r2SCAN+rVV10 shifted to the HSE06 gap run on Cu2CrS4 (#121) finished: refractive index at 589 nm (across c) = 3.76, refractive index at 589 nm (along c) = 3.32
r2SCAN+rVV10 shifted to the HSE06 gap run on C13H10CrO5 (#2) finished: refractive index at 589 nm (at 13° from a) = 1.91, refractive index at 589 nm (at 25° from c) = 1.93, refractive index at 589 nm (at 6° from b) = 2.09
r2SCAN+rVV10 shifted to the HSE06 gap run on K2GeSeS2 (#12) finished: refractive index at 589 nm (along b) = 1.99, refractive index at 589 nm (nearly perpendicular to the bc plane) = 2.10, refractive index at 589 nm (at 8° from c) = 2.19
r2SCAN shifted to the HSE06 gap run on Ca2ScTaN4 (#10) finished: refractive index at 589 nm (at 40° from c) = 3.37, refractive index at 589 nm (at 22° from a) = 3.50, refractive index at 589 nm (along b) = 3.71
r2SCAN+rVV10 shifted to the HSE06 gap run on Rb2TlNbS4 (I-4) finished: refractive index at 589 nm (across c) = 2.49, refractive index at 589 nm (along c) = 2.31
r2SCAN shifted to the HSE06 gap run on Li6AsP (#187) finished: refractive index at 589 nm (across c) = 2.77, refractive index at 589 nm (along c) = 2.87
r2SCAN+rVV10 shifted to the HSE06 gap run on C17H16INO2 (#4) finished: refractive index at 589 nm (at 14° from a) = 1.82, refractive index at 589 nm (along b) = 1.83, refractive index at 589 nm (at 26° from c) = 1.91
r2SCAN+U+rVV10 shifted to the HSE06 gap run on AgCrBr4 (#10) finished: refractive index at 589 nm (at 24° from a) = 2.70, refractive index at 589 nm (at 25° from c) = 2.34, refractive index at 589 nm (along b) = 2.63
r2SCAN+rVV10 shifted to the HSE06 gap run on Sr2CaSnH2 (Cmcm) finished: refractive index at 589 nm (along a) = 2.40, refractive index at 589 nm (along b) = 3.64, refractive index at 589 nm (along c) = 2.44
r2SCAN shifted to the HSE06 gap run on K2ThRe2N6 (#12) finished: refractive index at 589 nm (nearly perpendicular to the ab plane) = 2.19, refractive index at 589 nm (at 9° from a) = 2.62, refractive index at 589 nm (along b) = 2.67
r2SCAN shifted to the HSE06 gap run on Na2Ni3Se4 (#69) finished: refractive index at 589 nm (along a) = 3.77, refractive index at 589 nm (along b) = 3.60, refractive index at 589 nm (along c) = 3.82
r2SCAN shifted to the HSE06 gap run on AuSbO4 (Cc) finished: refractive index at 589 nm (along b) = 2.89, refractive index at 589 nm (at 22° from c) = 3.05, refractive index at 589 nm (at 50° from a) = 3.53